First-principles data

* Ti at the Σ9 (221)[11̄0] symmetric tilt grain boundary in fcc Rh, 1.15 solute atoms/nm²: DFT (PBEsol) (remark: the same calculation in r2SCAN missed its lab check) segregation energy at the most stable site, relative to the most stable site in bulk Rh (negative = bound) -0.18 eV